DFT results

Q: What does HSE give for Ba$_{Zr}$ in monoclinic zirconia (charge -1, spin 1/2, about C1 symmetry, nucleus: Zr with 7 O at 2.01 to 2.74 Å, 2.74 Å from the atom with the most spin) (remark: this charge is never the stable one)?
A: The quadrupole coupling eQVzz/h of ⁹¹Zr is 30.4 MHz, the field-gradient asymmetry η is 0.78, the net spin on the atom (in its Voronoi cell) is -0.012 electrons, the net s spin on the atom (in its PAW sphere) is -0.002 electrons, the net p spin on the atom (in its PAW sphere) is -0.001 electrons and the net d spin on the atom (in its PAW sphere) is -0.009 electrons.

Q: What does PBEsol on HSE06 geometries give for Al on Zr's site next to Ta on Hf's site in HfZrO4 (space group Pc) (polar orthorhombic phase, Hf and Zr in alternate (001) planes, charge -1, spin 1/2, about C1 symmetry, nucleus: Zr with 7 O at 2.05 to 2.31 Å, 3.43 Å from the atom with the most spin) (remark: not checked against measurements)?
A: The quadrupole coupling eQVzz/h of ⁹¹Zr is 19.1 MHz.